DFT results

| formula | symmetry | method | result |
|---|---|---|---|
| monoclinic Mg8Pt2In | C2/m | r²SCAN | real permittivity ε′ at 633 nm -20; imaginary part of the relative permittivity at 633 nm 20 |
| ScZr2Sb | Cmcm | r²SCAN | DOS at E_F 0.89 per eV per atom |